With DFT (PBEsol), we obtain for CsCu4P2 (Cmmm) a resistivity of a square wire of width 8 nm at 300 K of 18.8 μΩ cm.
With DFT (PBEsol), we obtain for NaSrHg2Sn2 (P-6m2) a resistivity of a square wire of width 8 nm at 300 K of 47.3 μΩ cm.
Calculations on LuCuSn (P63mc) with DFT (PBEsol) yield a resistivity of a square wire of width 8 nm at 300 K of 46.7 μΩ cm.